DFT results

r²SCAN gives Nb4VS8 in P63/mmc a density of electronic states g(E) within roughly 0.4 eV on either side of the Fermi level of 0.267 states/eV per atom, a degree of spin polarisation around EF of 22.81 % and a highest spin magnetic moment among all atomic sites of 1.637 μB. PBEsol predicts that Li3P (lithium phosphide) in No. 191 has a static εr of 8. PBEsol predicts that cubic Sr2NiWO6 in Fm-3m (remark: doubtful) has an electron effective mass m* of 0.65 m_e. PBEsol gives Ge1 Si1 Zr1 in No. 15 (uniaxially strained by -2.4% along [001]) a volume of 17 Å^3/atom. PBE+D3(BJ) predicts that SbOF in P21/c (remark: without LO-TO splitting) has an ω_max(Γ) of 572 cm⁻¹. PBE predicts that Cs1 F6 K1 Pd1 in No. 216 has an electron effective mass m* of 3.06 m_e. PBEsol gives NaTlSb2Se4 in C2/m a min. Na–1NN distance of 3.018 Å and a longest Na bond length in the first coordination shell of 3.044 Å. LAK gives Zn2SSe in P-4m2 (+3% biaxial strain in the (001) plane) a strain energy of 8.674 meV per atom and a mean in-plane normal stress in the tension-positive convention of 2.176 GPa. As measured, unstrained AlN (hexagonal, P63mc) has a band gap of 6.0 eV. GW (G0W0 from LDA) gives wurtzite AlN in P63mc (+3% biaxial strain in the (0001) plane, other dimensions held) a calculated energy gap of 5.2 eV. LDA predicts that SnMoS4 in P-6m2 (+3% uniaxial strain along [0001]) has a strain energy of 1.838 meV per atom and a uniaxial stress (tension positive) of 1.193 GPa. SevenNet-0 (machine-learned potential) gives CdZn3Se4 in P-43m a volume of 25 Å^3/atom. PBEsol predicts that C1 Mo1 Si1 W1 in No. 156 has an elastic constant C13 of 195.8 GPa, an elastic constant C33 of 568.8 GPa, an elastic constant C44 of 225.3 GPa, an isotropic Poisson ratio (VRH) of 0.252, a longitudinal sound velocity vl (polycrystalline) of 6.925 km/s and a polycrystalline transverse sound velocity of 3.990 km/s.